Calculated properties

wadsleyite-type Co2SiO4 by HSE06 → calculated bandgap 3.9 eV
SrMg3Cd12Te16 [I-43m, #217] by HSEsol → calculated bandgap 1.9 eV
NdCuS2 [P2_1/c, #14] by an optimally tuned hybrid (remark: 4f levels left out) → calculated bandgap 2.3 eV
NbCoSn [F-43m, #216] by HSE06 → calculated bandgap 1.4 eV